DFT results

## Ag$_3$CuCl$_4$ [R$\bar{3}$m]
PET-OMAD-S (machine-learned potential) results
formation energy: -0.4 eV atom⁻¹

## SiSn [P6$_3$/mmc]
DFT (PBEsol) results
formation energy: 0.3 eV atom⁻¹